Calculated properties

DFT-r2SCAN run on In2SnO5 (space group Cmcm, no. 63), at 600 K finished: 50% thermal conductivity accumulation frequency at 100 nm grain size = 75 cm-1, 90% thermal conductivity accumulation frequency at 100 nm grain size = 243 cm-1
r²SCAN+rVV10 run on NdTeCl (space group P4/nmm, no. 129), at 300 K finished: 50% thermal conductivity accumulation frequency at 100 nm grain size = 80 cm-1, 90% thermal conductivity accumulation frequency at 100 nm grain size = 198 cm-1